Calculated properties

Within CCSD(T)//ωB97X-D3(BJ), the gas-phase protolysis GeH2F2 + HF → GeHF3 + H2 (remark: the same calculation in ωB97M-V missed its lab check on activation energies; its basis overbinds saddles with such heavy atoms, so the barrier is probably too low) is found to have a ΔH‡ (298 K, singlet path, vs. separated reactants) of 146.0 kJ/mol. a wurtzite-structured Zn0.67Mg0.33O(0001) thin film with tungsten-terminated WN(0001) top and bottom electrodes shorted together (8-cation-plane film, minority cations ordered in zigzag chains, NiAs-prototype WN strained to the film's in-plane lattice, single domain) was studied in r2SCAN+rVV10 (remark: not checked against measurements), where its minimum principal strain of the electrode matched to the film (tensile positive) equals -0.8 % and its major principal strain imposed on the electrode to fit the film (positive in tension) equals -0.8 %. Within r2SCAN, substitutional Cl at the Rh site of the Σ5 (310)[001] symmetric tilt grain boundary in CsCl-type RhAl (solute at the Rh site with the most free volume, 1 atom per 0.84 nm²) (remark: not checked against measurements; the solute relaxes over 1 Å off that site) is found to have an E_seg vs. substitutional solute in bulk RhAl (E_seg < 0: segregation favored) of -1.75 eV. Within r2SCAN-D4/SMD//B3LYP-D4, the Si-C bond-breaking step in wet etching of low-k SiCOH (modeled by the Si(OH)2F-CH3 cluster) by aqueous NH2O⁻ (microsolvated by 3 extra waters, 1 mol/L etchant, associative route) (remark: this method missed its lab check) is found to have a Gibbs free energy of the product complex relative to the separated reactants at 25 °C of -109.6 kJ/mol. AlSb (F-43m) with 6.25% of the Sb atoms replaced by O (1.1×10²¹ cm⁻³) (periodic array of neutral dopants, undoped r2SCAN+rVV10 lattice, site symmetry 3m, no SOC) was studied in r2SCAN (remark: not checked against measurements), where its shift of the lowest majority-spin VBM-derived level upon doping equals -0.085 eV, its spectral weight (SW) of the lowest-energy majority-spin level arising from VBM splitting equals 50 %, its energy shift on doping of the second-lowest component of the split valence band maximum in the majority-spin channel equals 0.016 eV and its majority-spin spectral weight of the second-lowest VBM sublevel equals 20 %. Within harmonic transition-state theory on r2SCAN+rVV10//rev-vdW-DF2, the reaction AlH(CH3)2* → AlH(CH3)* + CH3* on Al/Ni-terminated NiAl(110) precovered with 2.4 dmap per nm² (1.64 nm² cell, dmap: 1-dimethylamino-2-propoxide) (remark: the same calculation in rev-vdW-DF2 missed its lab check on clean surfaces' barriers; the layer rearranges into a lower form than its reference; the layer has a lower arrangement that the search missed) is found to have a log10 of the reverse rate coefficient in s⁻¹ per surface site at 300 °C, for unit coverages of the reacting species of 2.6. migration of indium in the plane of the coincidence interface between Ir(111) and the Ti-terminated (111) face of TiN (domain-matched at 16:13 surface unit cells, 13.9° twist, TiN carrying strains of 0.8% and 0.8%) was studied in RPBE (remark: the same calculation in r2SCAN missed its lab check; an idealized interface; metastable, as the host can rebuild around the defect), where its relative stability of the In_Ir–V_Ir pair (energy above the most stable In state there) equals 0.93 eV. Within LAK on r2SCAN geometries, a Ga atom (neighbours O at 1.83, 1.96, 2.05 and 2.07 Å; H at 1.68 Å; nearest metal Ga at 2.94 Å; 1.68 Å from the defect) at an O vacancy holding two H (charge 0; as two H on metals; the missing O was bonded to 1 In and 2 Ga; nearest metals Ga at 2.0 Å, Ga at 2.2 Å, In at 2.3 Å, Ga at 2.8 Å and Ga at 3.5 Å) in In-Ga-O in the amorphous phase (In:Ga at. ratio 1:2) (remark: such values missed their lab check; a learned potential made the glass) is found to have a ⁷¹Ga quadrupole coupling C_Q (eQV_zz/h) of 25.4 MHz and a η_Q of 0.57. chd adsorbed on Mo(110) precovered with 1.1 PhMe per nm² (1.75 nm² cell, chd: 1,3-cyclohexadiene) was studied in rev-vdW-DF2, where its sum of net atomic Bader charges over the adsorbate equals -1.05 e, its work function change upon adsorption, ΔΦ equals -0.34 eV and its highest adsorbate normal-mode frequency (harmonic approximation) equals 2946 cm-1. Within r2SCAN, Er on C's site in Si2CN4 [Aea2] (remark: this charge state isn't settled) is found to have a QTAIM charge of the Er atom with the defect in the +3 charge state of 2.04 e, a QTAIM charge of the Er atom with the defect in the +2 charge state of 2.04 e, a QTAIM charge of the Er atom with the defect in the +1 charge state of 1.99 e, a QTAIM charge of the Er atom with the defect in the 0 charge state of 1.95 e, a QTAIM charge of the Er atom with the defect in the -1 charge state of 1.99 e and a QTAIM charge of the Er atom with the defect in the -2 charge state of 2.03 e. Within r2SCAN, As_2O≡Ga• near Al2O3 on cation-terminated In0.5Ga0.5As(001) (0.5 Å into the In0.5Ga0.5As from interface 1, the upper cation-terminated (001) face of In0.5Ga0.5As against Al2O3, total charge 0, reaction: Ga• + HF → Ga-F + H) (remark: one path at one site in one model; an end point may not be fully relaxed; not checked against measurements) is found to have an energy of the separated products relative to the separated reactants of 0.59 eV. An O atom (neighbours Ga at 1.92 Å (which has 4 O), Ga at 1.96 Å (4 O), Ga at 1.97 Å (4 O), In at 2.45 Å (6 O); 2.22 Å from the defect) at an O vacancy (charge +2; the missing O was bonded to 1 In and 2 Ga; nearest metals Ga at 1.9 Å, Ga at 2.1 Å, In at 2.1 Å, In at 3.3 Å and Ga at 3.5 Å) in a-In–Ga–Zn–O with cation ratio In:Ga:Zn = 3:2:1 (spectrum broadened by 1 eV, photon energies calibrated using the experimental ZnO peak) was studied in LAK with a full core hole on r2SCAN geometries (remark: not checked against measurements; a learned potential made the glass; includes a lasting rearrangement of the glass), where its σ_peak (O K-edge absorption, 1st of 4 peaks) equals 1.63 Mb, its O K-edge XAS peak cross-section (peak 2 of 4) equals 0.79 Mb, its photoabsorption cross-section σ at the 3rd of 4 O K-edge peaks equals 0.45 Mb and its O K-edge absorption cross section at the 4th of 4 peaks equals 0.42 Mb. Within r2SCAN, an I interstitial (I_i) in orthorhombic titanium disilicide (TiSi2) [Cmcm, no. 63] (energetically most favorable site, I dislodges Si and takes its place, 6 Ti and 9 Si around I, host Si moved off regular sites) (remark: rough, from a coarse k-mesh) is found to have a relaxation volume of 33.8 Å³. Within r2SCAN+rVV10//rev-vdW-DF2, Ir(100) slab with a CH2CHCH2 adsorbate layer (slab area 1.19 × 10⁻¹⁴ cm² per cell) is found to have a ΔE_f per adsorbate at 0.8 nm^-2 vs. CH4(g) and H2(g), mean of 1.33 eV, a ΔE_f per adsorbate at 1.7 nm^-2 vs. CH4(g) and H2(g), mean of 1.34 eV, a ΔE_f per adsorbate at 2.5 nm^-2 vs. CH4(g) and H2(g), mean of 1.35 eV, a ΔE_f per adsorbate at 3.4 nm^-2 vs. CH4(g) and H2(g), mean of 1.36 eV, a ΔE_f per adsorbate at 4.2 nm^-2 vs. CH4(g) and H2(g), mean of 1.58 eV and a ΔE_f per adsorbate at 5.0 nm^-2 vs. CH4(g) and H2(g), mean of 1.94 eV. Within ωB97X-D3(BJ), the transition state of the gas-phase oxygen transfer RhCl(PF3)2 + N2O → RhOCl(PF3)2 + N2 (singlet path) (remark: spin-contaminated) is found to have a length of the breaking N–O bond of 1.46 Å, a bond order (Mayer) of the N–O bond undergoing cleavage of 0.78, a forming Rh–O bond length of 1.94 Å and a Mayer bond order of the developing rhodium–oxygen bond of 0.70. Within r2SCAN+rVV10, the reaction OH* + tBuOH → OtBu* + H2O (surface group's replacement) on hydroxylated hexagonal La2O3(0001) with a surface OH concentration of 10.0 × 10¹⁴ cm⁻² (slab model with a 1.20 nm² lateral cell) (remark: not checked against measurements) is found to have an energy of adsorption before reaction, with negative values for bound states of -1.18 eV. CH3NCHC(CH2)OH adsorbed on Ni/Si-terminated NiSi(010) (axes b < a < c) was studied in r2SCAN+rVV10//rev-vdW-DF2 (remark: the same calculation in rev-vdW-DF2 missed its lab check on binding energies), where its Gibbs adsorption energy within the harmonic approximation at 200 °C and 10 Pa equals -1.75 eV, its Gibbs adsorption energy within the harmonic approximation at 300 °C and 10 Pa equals -1.45 eV and its Gibbs adsorption energy within the harmonic approximation at 400 °C and 10 Pa equals -1.14 eV. Within RPBE on r2SCAN geometries, Fe migration by the vacancy mechanism in PtAl2 [Fm-3m] (on Al's site, paired with a vacancy of Al, rich limits set by the pure elements or spontaneous vacancies, ignoring other compounds) (remark: the same calculation in r2SCAN missed its lab check; diffusion in real samples may be far faster) is found to have a diffusion activation energy at the equilibrium vacancy concentration under Pt-rich conditions of 1.67 eV and a diffusion activation energy at the equilibrium vacancy concentration under Al-rich conditions of 2.99 eV. the reaction Ru(C2H5)Cp(CO)2* → RuCp(CO)2* + C2H5* on Ru(10-15) precovered with 8.9 O per nm² (slab area 1.69 × 10⁻¹⁴ cm² per cell) was studied in harmonic transition-state theory on RPBE//rev-vdW-DF2 (remark: the layer has a lower arrangement that the search missed; the program warned about an electronic state; the layer rearranges into a higher form than its reference, and a lower one may exist; the search may have missed a lower arrangement of the layer; may be too fast, as any rise to the separated fragments isn't counted), where its log10(reaction probability per collision from the gas) at 300 °C, site blocking by the layer ignored equals -15.2. An O atom (bonded to 2 Ga and 1 Zn; 2.45 Å from the defect) at an O vacancy with one H 3.0 Å away (charge -1; as H on metal; the missing O was bonded to 2 Ga and 2 Zn; the metals nearest to the vacant site are Ga at 1.1 Å, Ga at 1.7 Å, Zn at 2.5 Å, Ga at 3.2 Å and Zn at 3.4 Å) in Ga-Zn-O in the amorphous phase (Ga:Zn at. ratio 2:1) was studied in LAK on r2SCAN geometries (remark: such values missed their lab check; a learned potential made the glass; metals trap two of the electrons; includes a lasting rearrangement of the glass), where its ¹⁷O NMR quadrupolar coupling parameter C_Q equals 4.67 MHz. an N vacancy with added OH near the interface of Si3N4 on the polar faces of GaN (1.4 Å inside GaN from interface 1, Si3N4/GaN on the (0001) Ga face) was studied in HSE06 (remark: one site in one model; the passivant doesn't stay bonded at the defect; includes a wider rearrangement of the stack; this method missed its lab check), where its E_t − E_v (+2/0), GaN equals 1.89 eV. Within rev-vdW-DF2 with HSE06 band edges, a Cr interstitial (Cr_i) in cubic Al4Sb3As [P-43m, no. 215] (ordered alloy, elemental reference states for all atomic chemical potentials) (remark: a lower state may be missing; not checked against measurements) is found to have a formation energy with the Fermi level at midgap of 1.88 eV and a lowest-formation-energy charge state at midgap of 1 e. Within DD-PBE0 on HSE06 geometries, a C dopant on an O site neighboring a Lu dopant on a Hf site (C_O–Lu_Hf) in monoclinic hafnium oxide [P21/c, no. 14] (charge +2, spin 1/2, on the O site with 3 Hf at a mean 2.08 Å, about C1 symmetry, nucleus: Hf with 6 O at 2.03 to 2.28 Å and 1 C at 2.50 Å, 2.5 Å from the atom with the most spin) (remark: the isotropic part lacks core polarization) is found to have a ¹⁷⁷Hf isotropic hyperfine parameter a_iso of 63.6 MHz and a ¹⁷⁷Hf dipolar HFC A_dip (A∥ = A_iso + 2A_dip) of 6.64 MHz. The band of the Si-N stretch of NH2 bonded to Hf and Si (the lower in wavenumber of 2 such; one mode per cell) at the reacting site after the step N-H* + HfBr4 → N-HfBr3* + HBr on β-phase Si3N4 (0001) surface with areal densities of 6.0 NH2/nm² and 6.0 NH/nm² (computational cell 1.5 nm² in area) was studied in r2SCAN+rVV10 (remark: such values missed their lab check in r2SCAN+rVV10; the product may have lower forms; less sure, as it couples to atoms that were held), where its harmonic vibrational frequency equals 750 cm-1 and its harmonic band position after H → D exchange equals 722 cm-1. Within HSE06, a Ge dopant on a Bi site (Ge_Bi) in monoclinic BiSbTe3 [P2/m, no. 10] (ordered alloy, elemental reference states for all atomic chemical potentials) (remark: an unsure finite-size correction; not checked against measurements) is found to have a formation energy with the Fermi level at midgap of 0.40 eV, a lowest-formation-energy charge state at midgap of -1 e and an E_f(q = -1, E_F = E_VBM) of 0.71 eV. Within DD-PBE0, V_O defect in amorphous Ga-Zn oxide, Ga/Zn = 5/1 (number of atoms: 174, sample index: 5, Fermi level: CBM, reference: ½O2) (remark: a learned potential made the glass; not checked against measurements; corrected for the glass's own relaxation) is found to have an E_f + E_m (lowest formation energy, long-range migration barrier), q = +2 of 5.94 eV. the gas-phase conversion of TiH(CH3)Cl2 to TiH2(CH3)Cl via protonolysis by H2 with release of HCl was studied in ωB97M-V//ωB97X-D3(BJ) (remark: this method missed its lab check on transition metals' reaction enthalpies), where its enthalpy of reaction at 298 K equals 188.2 kJ/mol, its Gibbs free energy of reaction at 100 °C and 1 bar equals 177.6 kJ/mol, its Gibbs free energy of reaction at 200 °C and 1 bar equals 175.0 kJ/mol, its Gibbs free energy of reaction at 300 °C and 1 bar equals 172.5 kJ/mol and its Gibbs free energy of reaction at 400 °C and 1 bar equals 170.0 kJ/mol. Within ωB97X-D3(BJ), the gas-phase conversion of TiBr4 to Ti(CH3S)Br3 via protonolysis by CH3SH with release of HBr is found to have a distance between the Ti and Br atoms of the reacting bond in the first reactant of 2.30 Å, a Mayer bond order of the first reactant's reacting titanium–bromine bond of 1.24, a q(Ti) (Hirshfeld, reactant 1) of 0.30 e, a separation between the H and S atoms of the second reactant's reacting bond of 1.34 Å and a Mayer bond index for the H-S bond that reacts in the second reactant of 0.98. Within ωB97M-V/SMD//B3LYP-D4 with no outer waters, the aqueous conversion of [LaBr(H2O)7]²⁺ (square antiprismatic, singlet) to [LaBr(H2O)6]²⁺ (capped octahedral, singlet) (balanced with H2O(l)) (remark: not checked against measurements) is found to have a change in standard Gibbs free energy at 25 °C of 5.0 kJ/mol. Within r2SCAN+rVV10, P21/c-phase HfO2 with 12.5% of the cation sites taken by V and 6.25% of the anion sites taken by N (zero pressure, one Hf28V4O60N4 SQS) is found to have a mean net Bader charge of Hf of 2.72 e. an isolated slab with 12 metal-atom layers built from bulk P42/nmc Hf0.5Zr0.5O2 in the (100) orientation (pristine surface, alternating planes of hafnium and zirconium, indexed using lattice parameters 3.6, 3.6 and 5.2 Å) was studied in one-shot HSE06 on r2SCAN+rVV10 orbitals and geometries (remark: not checked against measurements; the k-mesh can miss a band edge), where its bulk-referenced electron affinity (average of the two surfaces) equals 0.93 eV. Rh_5/θ-TaN(0001):NH (1 ML, on the next N sites) was studied in PBEsol (remark: an idealized termination; the same calculation in r2SCAN+rVV10 missed its lab check; reactions weren't searched for, so a lower one may exist), where its ΔE (surface-bond-breaking vs lowest-energy intact configuration) equals -1.56 eV.